Simulation summary

Calculations on an unsupported 6-cation-layer (111) slab cleaved from ferroelectric o-HfO₂ (Pca21) (polar axis c, each 1 by 2 cell of 90 Å² takes up 2 OH⁻ on the positive face and as many H⁺ on the negative, and has 1 O vacancy plus mid-film doping with 2 Y for Hf) with r2SCAN+rVV10 (remark: not checked against measurements) yield an average effective coordination number of Y of 7.15, an average Y–ligand distance in the first coordination shell of 2.318 angstrom, an average net Bader charge per Y atom of 2.25 e, a distance between the two closest Y atoms of 3.64 angstrom, a d_min(Y–V_O) of 3.45 angstrom and an avg. bond-vector change (far from dopants) of 0.03 angstrom.